LAK on r²SCAN geometries gives an O atom (bonded to 1 In, 1 Ga and 1 Zn; 3.46 Å from the defect) at interstitial H (charge -1; as H on metal; nearest metals Zn at 1.6 Å, Zn at 1.7 Å, Ga at 2.7 Å, In at 2.9 Å and In at 3.3 Å) in a-InGaZnO4 (cooling rate 3 K/ps) (remark: such values missed their lab check; a learned potential made the glass; usually not the lowest form at this charge) an electric quadrupole coupling constant C_Q of the O-17 nucleus of 5.05 MHz.